DFT results

When a Ga atom (bonded to 4 O; 1.80 Å from the defect) at an O vacancy (charge +2; the missing O was bonded to 1 In, 1 Ga and 1 Zn; nearest metals Ga at 1.8 Å, Zn at 1.8 Å, In at 2.2 Å, Zn at 2.8 Å and Zn at 3.3 Å) in low-density a-InGaZnO4 model with ρ = 5.53 g·cm⁻³ is calculated with r²SCAN (remark: such values missed their lab check; a learned potential made the glass), the quadrupole coupling C_Q of ⁷¹Ga is 12.5 MHz and the field-gradient asymmetry η is 0.71.